| crystal | case | method | remark | ¹⁷O C_Q [MHz] |
|---|---|---|---|---|
| glassy InGaZnO₄ | O atom (bonded to 1 In and 3 Zn; 3.30 Å from the defect) at interstitial H (charge -1; as a hydroxyl; nearest metals Zn at 2.4 Å, Zn at 2.6 Å, In at 2.8 Å, In at 2.8 Å and In at 2.9 Å) | HSE06 on r2SCAN geometries | such values missed their lab check; a learned potential made the glass; it may ionize in a larger cell; metals trap two of the electrons, and in HSE06 such forms are almost never as stable as charge +1 | -1.54 |